Task: estimate the r2SCAN meta-GGA result for Al,Ta-codoped polar orthorhombic Hf$_{0.5}$Zr$_{0.5}$O$_{2}$ (Pca2₁) with 3.12% Al and 3.12% Ta on the cation sites (mechanically free, single SQS configuration Hf$_{15}$Zr$_{15}$AlTaO$_{64}$, uniform polarization flip, spacer layers turn polar and polar layers turn into spacers) (remark: the same calculation in r2SCAN+rVV10 missed its lab check; another path to the same state is lower; real films switch at far lower fields).
Answer: intrinsic coercive field from the path's steepest slope (forward) 9.8 MV/cm and intrinsic coercive field from the path's steepest slope (backward) 10.2 MV/cm

Q: What does r2SCAN meta-GGA give for the polar o-phase of HfO$_{2}$ (Pca2₁) ((111) thin film, +3% biaxial misfit strain, collective polarization reversal with O²⁻ moving across the cation layers, via space group Pbcm) (remark: the same calculation in r2SCAN+rVV10 missed its lab check; real films switch at far lower fields)?
A: The intrinsic coercive field from the path's steepest slope (forward) is 18.5 MV/cm and the intrinsic coercive field from the path's steepest slope (backward) is 18.6 MV/cm.

Task: estimate the r²SCAN+rVV10 result for polar orthorhombic (Pca21) ZrO2 with Mg on 3.12% of the cation sites and compensating vacancies on 1.56% of the O sites (stress-free, one quasi-random Zr31MgO63 cell, uniform polarization reversal with the polar and spacer layers swapping roles) (remark: this method missed its lab check; real films switch at far lower fields).
Answer: intrinsic coercive field from the path's steepest slope (forward) 8.7 MV/cm and intrinsic coercive field from the path's steepest slope (backward) 6.9 MV/cm

Q: What does r²SCAN+rVV10 give for Cr-doped wurtzite AlN with Cr on 8.33% of cation sites (fully relaxed, one Al$_{44}$Cr$_{4}$N$_{48}$ SQS, uniform switching through the layered hexagonal (P6_3/mmc) structure) (remark: this method missed its lab check; an electronic state is unsure; real films switch at far lower fields)?
A: The intrinsic coercive field from the path's steepest slope (forward) is 24.2 MV/cm and the intrinsic coercive field from the path's steepest slope (backward) is 23.7 MV/cm.

Q: What does r²SCAN+rVV10 give for polar o-HfO$_{2}$ co-doped with cation-site Nb (12.5%) and anion-site N (6.25%) (no applied stress, one quasirandom Hf$_{28}$Nb$_{4}$O$_{60}$N$_{4}$ supercell, single-domain homogeneous reversal, Pbcm-mediated, O crossing from one side of the cation planes to the other) (remark: this method missed its lab check; real films switch at far lower fields)?
A: The intrinsic coercive field from the path's steepest slope (forward) is 17.0 MV/cm and the intrinsic coercive field from the path's steepest slope (backward) is 16.3 MV/cm.

Q: What does r2SCAN meta-GGA give for Ga-doped wurtzite Al$_{0.75}$Sc$_{0.25}$N with Ga on 16.7% of cation sites ((0001) epitaxial film, biaxial strain of +1%, alloy modelled by one Al$_{28}$Sc$_{12}$Ga$_{8}$N$_{48}$ SQS, spatially uniform P reversal passing through hexagonal BN-like layers) (remark: the same calculation in r2SCAN+rVV10 missed its lab check; real films switch at far lower fields)?
A: The intrinsic coercive field from the path's steepest slope (forward) is 25.6 MV/cm and the intrinsic coercive field from the path's steepest slope (backward) is 25.0 MV/cm.

Task: estimate the r²SCAN+rVV10 result for La-doped wurtzite AlN with La on 8.33% of cation sites ((0001) epitaxial film, biaxial strain of +2%, alloy modelled by one Al$_{44}$La$_{4}$N$_{48}$ SQS, spatially uniform P reversal passing through hexagonal BN-like layers) (remark: this method missed its lab check; real films switch at far lower fields).
Answer: intrinsic coercive field from the path's steepest slope (forward) 28.0 MV/cm and intrinsic coercive field from the path's steepest slope (backward) 27.5 MV/cm

Task: estimate the DFT-LDA result for Sc-doped wurtzite AlN with Sc on 8.33% of cation sites ((0001) epitaxial film, biaxial strain of +2%, alloy modelled by one Al$_{44}$Sc$_{4}$N$_{48}$ SQS, spatially uniform P reversal passing through hexagonal BN-like layers) (remark: the same calculation in r2SCAN+rVV10 missed its lab check; real films switch at far lower fields).
Answer: intrinsic coercive field from the path's steepest slope (forward) 22.3 MV/cm and intrinsic coercive field from the path's steepest slope (backward) 22.4 MV/cm

Q: What does r2SCAN meta-GGA give for wurtzite Al$_{0.67}$Sc$_{0.33}$N with 12.5% Ca on the cation sublattice compensated by V_N on 4.17% of N sites (fully relaxed, one Al$_{26}$Sc$_{16}$Ca$_{6}$N$_{46}$ SQS, uniform switching through the layered hexagonal (P6_3/mmc) structure) (remark: the same calculation in r2SCAN+rVV10 missed its lab check; real films switch at far lower fields)?
A: The intrinsic coercive field from the path's steepest slope (forward) is 9.7 MV/cm and the intrinsic coercive field from the path's steepest slope (backward) is 6.6 MV/cm.

Task: estimate the r2SCAN meta-GGA result for strontium-doped HfO$_{2}$ in the polar Pca2_1 phase, Sr on 3.12% of cation sites with compensating V_O on 1.56% of O sites (+2% biaxially strained (111) film, disorder represented by a single Hf$_{31}$SrO$_{63}$ SQS, concerted polarization flip along the tetragonal pathway) (remark: the same calculation in r2SCAN+rVV10 missed its lab check; the tetragonal structure is no minimum here, so the path may pass by others; real films switch at far lower fields).
Answer: intrinsic coercive field from the path's steepest slope (forward) 12.2 MV/cm and intrinsic coercive field from the path's steepest slope (backward) 7.6 MV/cm

Task: estimate the DFT (PBEsol) result for scandium-doped ZrO$_{2}$ in the polar Pca2_1 phase, Sc on 6.25% of cation sites with compensating V_O on 1.56% of O sites (-2% biaxially strained (001) film, disorder represented by a single Zr$_{30}$Sc$_{2}$O$_{63}$ SQS, concerted polarization flip along the tetragonal pathway) (remark: the same calculation in r2SCAN+rVV10 missed its lab check; real films switch at far lower fields).
Answer: intrinsic coercive field from the path's steepest slope (forward) 7.9 MV/cm and intrinsic coercive field from the path's steepest slope (backward) 7.6 MV/cm

Task: estimate the r²SCAN+rVV10 result for scandium-doped wurtzite GaN (50% of cation sites) with dopants filling consecutive basal planes in turn (Ga$_{24}$Sc$_{24}$N$_{48}$ cell relaxed to zero stress, spatially uniform P reversal passing through the layered hexagonal configuration) (remark: this method missed its lab check; real films switch at far lower fields).
Answer: intrinsic coercive field from the path's steepest slope (forward) 16.0 MV/cm and intrinsic coercive field from the path's steepest slope (backward) 16.0 MV/cm

Task: estimate the r²SCAN+rVV10 result for polar orthorhombic (Pca21) ZrO2 with Gd on 3.12% of the cation sites and F on 1.56% of the anion sites (stress-free, one quasi-random Zr31GdO63F cell, uniform polarization reversal with oxygen crossing the cation planes, through Pbcm) (remark: this method missed its lab check; real films switch at far lower fields).
Answer: intrinsic coercive field from the path's steepest slope (forward) 13.5 MV/cm and intrinsic coercive field from the path's steepest slope (backward) 13.5 MV/cm

Task: estimate the DFT (PBEsol) result for gallium-doped Hf$_{0.5}$Zr$_{0.5}$O$_{2}$ in the polar Pca2_1 phase, Ga on 6.25% of cation sites with compensating V_O on 1.56% of O sites (-1% biaxially strained (001) film, disorder represented by a single Hf$_{15}$Zr$_{15}$Ga$_{2}$O$_{63}$ SQS, concerted polarization flip along the tetragonal pathway) (remark: the same calculation in r2SCAN+rVV10 missed its lab check; real films switch at far lower fields).
Answer: intrinsic coercive field from the path's steepest slope (forward) 7.2 MV/cm and intrinsic coercive field from the path's steepest slope (backward) 4.9 MV/cm

Task: estimate the r²SCAN+rVV10 result for polar orthorhombic (Pca21) HfO2 with V on 3.12% of the cation sites and N on 1.56% of the anion sites (stress-free, one quasi-random Hf31VO63N cell, uniform polarization reversal with the polar and spacer layers swapping roles) (remark: this method missed its lab check; real films switch at far lower fields).
Answer: intrinsic coercive field from the path's steepest slope (forward) 15.0 MV/cm and intrinsic coercive field from the path's steepest slope (backward) 13.7 MV/cm

Task: estimate the r2SCAN meta-GGA result for magnesium-doped ZrO$_{2}$ in the polar Pca2_1 phase, Mg on 3.12% of cation sites with compensating V_O on 1.56% of O sites ((001) epitaxial film, biaxial strain of -3%, alloy modelled by one Zr$_{31}$MgO$_{63}$ SQS, spatially uniform switching where the spacer layers turn polar and the polar layers turn into spacers) (remark: the same calculation in r2SCAN+rVV10 missed its lab check; real films switch at far lower fields).
Answer: intrinsic coercive field from the path's steepest slope (forward) 9.6 MV/cm and intrinsic coercive field from the path's steepest slope (backward) 7.4 MV/cm

Task: estimate the r²SCAN+rVV10 result for polar o-Hf$_{0.5}$Zr$_{0.5}$O$_{2}$ co-doped with cation-site Gd (6.25%) and anion-site F (3.12%) (mechanically free, single SQS configuration Hf$_{15}$Zr$_{15}$Gd$_{2}$O$_{62}$F$_{2}$, uniform polarization flip, spacer layers turn polar and polar layers turn into spacers) (remark: this method missed its lab check; real films switch at far lower fields).
Answer: intrinsic coercive field from the path's steepest slope (forward) 12.9 MV/cm and intrinsic coercive field from the path's steepest slope (backward) 8.7 MV/cm

Task: estimate the r2SCAN meta-GGA result for columnar-ordered Sc-substituted wurtzite AlN (Sc on 25% of cation sites, filled columns parallel to the c axis) (Al$_{36}$Sc$_{12}$N$_{48}$ cell relaxed to zero stress, spatially uniform P reversal passing through the layered hexagonal configuration) (remark: the same calculation in r2SCAN+rVV10 missed its lab check; real films switch at far lower fields).
Answer: intrinsic coercive field from the path's steepest slope (forward) 21.5 MV/cm and intrinsic coercive field from the path's steepest slope (backward) 21.2 MV/cm

Task: estimate the r²SCAN+rVV10 result for Yb-doped wurtzite GaN with Yb on 16.7% of cation sites (fully relaxed, one Ga$_{40}$Yb$_{8}$N$_{48}$ SQS, uniform switching through the layered hexagonal (P6_3/mmc) structure) (remark: this method missed its lab check; real films switch at far lower fields).
Answer: intrinsic coercive field from the path's steepest slope (forward) 30.7 MV/cm and intrinsic coercive field from the path's steepest slope (backward) 30.7 MV/cm

Q: What does r2SCAN meta-GGA give for gadolinium-doped Hf$_{0.5}$Zr$_{0.5}$O$_{2}$ in the polar Pca2_1 phase, Gd on 6.25% of cation sites with compensating V_O on 1.56% of O sites (Hf$_{15}$Zr$_{15}$Gd$_{2}$O$_{63}$ SQS (one configuration), (111) film strained biaxially by +2%, collective polarization reversal, anions crossing the cation planes, Pbcm-mediated) (remark: the same calculation in r2SCAN+rVV10 missed its lab check; real films switch at far lower fields)?
A: The intrinsic coercive field from the path's steepest slope (forward) is 18.7 MV/cm and the intrinsic coercive field from the path's steepest slope (backward) is 17.5 MV/cm.

Q: What does DFT (PBEsol) give for polar orthorhombic (Pca21) HfO2 with N on 6.25% of the anion sites and compensating vacancies on 3.12% of the O sites (stress-free, Hf32O58N4 cell, uniform polarization reversal through the tetragonal structure) (remark: the same calculation in r2SCAN+rVV10 missed its lab check; the tetragonal structure is distorted; real films switch at far lower fields)?
A: The intrinsic coercive field from the path's steepest slope (forward) is 10.8 MV/cm and the intrinsic coercive field from the path's steepest slope (backward) is 7.4 MV/cm.

Q: What does r²SCAN+rVV10 give for Yb-doped wurtzite AlN with Yb on 8.33% of cation sites (fully relaxed, one Al$_{44}$Yb$_{4}$N$_{48}$ SQS, uniform switching through the layered hexagonal (P6_3/mmc) structure) (remark: this method missed its lab check; real films switch at far lower fields)?
A: The intrinsic coercive field from the path's steepest slope (forward) is 28.0 MV/cm and the intrinsic coercive field from the path's steepest slope (backward) is 28.0 MV/cm.

Q: What does r²SCAN+rVV10 give for manganese-doped ZrO$_{2}$ in the polar Pca2_1 phase, Mn on 6.25% of cation sites with compensating V_O on 3.12% of O sites (cell relaxed to zero stress, single Zr$_{30}$Mn$_{2}$O$_{62}$ SQS, all units switched together via the tetragonal structure) (remark: this method missed its lab check; probably an upper bound; real films switch at far lower fields)?
A: The intrinsic coercive field from the path's steepest slope (forward) is 7.7 MV/cm and the intrinsic coercive field from the path's steepest slope (backward) is 3.8 MV/cm.

Task: estimate the r²SCAN+rVV10 result for bismuth-doped Hf$_{0.5}$Zr$_{0.5}$O$_{2}$ in the polar Pca2_1 phase, Bi on 18.8% of cation sites with compensating V_O on 4.69% of O sites (no applied stress, one quasirandom Hf$_{13}$Zr$_{13}$Bi$_{6}$O$_{61}$ supercell, single-domain homogeneous reversal, Pbcm-mediated, O crossing from one side of the cation planes to the other) (remark: this method missed its lab check; real films switch at far lower fields).
Answer: intrinsic coercive field from the path's steepest slope (forward) 16.8 MV/cm and intrinsic coercive field from the path's steepest slope (backward) 14.3 MV/cm

Task: estimate the DFT (PBEsol) result for wurtzite GaN with Ca on 4.17% of the cation sites and Zr on 4.17% of the cation sites (stress-free, one quasi-random Ga44Ca2Zr2N48 cell, uniform polarization reversal through the layered hexagonal structure) (remark: the same calculation in r2SCAN+rVV10 missed its lab check; real films switch at far lower fields).
Answer: intrinsic coercive field from the path's steepest slope (forward) 34.2 MV/cm and intrinsic coercive field from the path's steepest slope (backward) 33.1 MV/cm

Q: What does r2SCAN meta-GGA give for magnesium-doped Hf$_{0.5}$Zr$_{0.5}$O$_{2}$ in the polar Pca2_1 phase, Mg on 3.12% of cation sites with compensating V_O on 1.56% of O sites (Zr$_{16}$Hf$_{15}$MgO$_{63}$ SQS (one configuration), (111) film strained biaxially by 0%, collective polarization reversal, anions crossing the cation planes, Pbcm-mediated) (remark: the same calculation in r2SCAN+rVV10 missed its lab check; real films switch at far lower fields)?
A: The intrinsic coercive field from the path's steepest slope (forward) is 16.7 MV/cm and the intrinsic coercive field from the path's steepest slope (backward) is 16.3 MV/cm.

Task: estimate the r²SCAN+rVV10 result for polar o-Hf$_{0.5}$Zr$_{0.5}$O$_{2}$ co-doped with cation-site Sc (6.25%) and anion-site F (3.12%) (mechanically free, single SQS configuration Hf$_{15}$Zr$_{15}$Sc$_{2}$O$_{62}$F$_{2}$, uniform polarization flip, spacer layers turn polar and polar layers turn into spacers) (remark: this method missed its lab check; another path to the same state is lower; real films switch at far lower fields).
Answer: intrinsic coercive field from the path's steepest slope (forward) 18.0 MV/cm and intrinsic coercive field from the path's steepest slope (backward) 13.4 MV/cm

Q: What does r²SCAN+rVV10 give for Pca21-phase ZrO$_{2}$ with tin on 6.25% of its cation sites and charge-uncompensated vacancies on 1.56% of its O sites (no applied stress, one quasirandom Zr$_{30}$Sn$_{2}$O$_{63}$ supercell, single-domain homogeneous reversal, Pbcm-mediated, O crossing from one side of the cation planes to the other) (remark: this method missed its lab check; real films switch at far lower fields)?
A: The intrinsic coercive field from the path's steepest slope (forward) is 12.5 MV/cm and the intrinsic coercive field from the path's steepest slope (backward) is 12.4 MV/cm.

Task: estimate the r2SCAN meta-GGA result for La,Ta-codoped polar orthorhombic ZrO$_{2}$ (Pca2₁) with 6.25% La and 6.25% Ta on the cation sites (cell relaxed to zero stress, single Zr$_{28}$La$_{2}$Ta$_{2}$O$_{64}$ SQS, all units switched together via the tetragonal structure) (remark: the same calculation in r2SCAN+rVV10 missed its lab check; probably an upper bound; real films switch at far lower fields).
Answer: intrinsic coercive field from the path's steepest slope (forward) 8.9 MV/cm and intrinsic coercive field from the path's steepest slope (backward) 6.6 MV/cm

Task: estimate the DFT (PBEsol) result for polar orthorhombic (Pca21) Hf0.5Zr0.5O2 with Gd on 3.12% of the cation sites and F on 1.56% of the anion sites (stress-free, one quasi-random Zr16Hf15GdO63F cell, uniform polarization reversal with the polar and spacer layers swapping roles) (remark: the same calculation in r2SCAN+rVV10 missed its lab check; another path to the same state is lower; real films switch at far lower fields).
Answer: intrinsic coercive field from the path's steepest slope (forward) 16.0 MV/cm and intrinsic coercive field from the path's steepest slope (backward) 13.7 MV/cm

Q: What does r²SCAN+rVV10 give for polar orthorhombic (Pca21) HfO2 with Sc on 3.12% of the cation sites and F on 1.56% of the anion sites (stress-free, one quasi-random Hf31ScO63F cell, uniform polarization reversal with oxygen crossing the cation planes, through Pbcm) (remark: this method missed its lab check; real films switch at far lower fields)?
A: The intrinsic coercive field from the path's steepest slope (forward) is 17.2 MV/cm and the intrinsic coercive field from the path's steepest slope (backward) is 17.2 MV/cm.

Q: What does DFT (PBEsol) give for Gd-doped wurtzite AlN with Gd on 8.33% of cation sites ((0001) epitaxial film, biaxial strain of +1%, alloy modelled by one Al$_{44}$Gd$_{4}$N$_{48}$ SQS, spatially uniform P reversal passing through hexagonal BN-like layers) (remark: the same calculation in r2SCAN+rVV10 missed its lab check; real films switch at far lower fields)?
A: The intrinsic coercive field from the path's steepest slope (forward) is 28.7 MV/cm and the intrinsic coercive field from the path's steepest slope (backward) is 28.5 MV/cm.